Within PBEsol, RhIrAl2 in P4/mmm is found to have an average volume per atom of 13.3 Å³/atom.

MgO6Sn5 in P4mm (-1.5% biaxial strain in the (001) plane) was studied in r²SCAN+D3(BJ), where its electron effective mass m* equals 0.37 mₑ.

Within r2SCAN, N3Sc2V in P-3m1 is found to have an electronic DOS in a window of about ±0.2 eV centered on the Fermi energy of 0.259 states/eV per atom.

Within SCAN, BaHfO6SnSr in F-43m (remark: doubtful) is found to have a hole conductivity effective mass (directional harmonic mean) of 1.201 mₑ.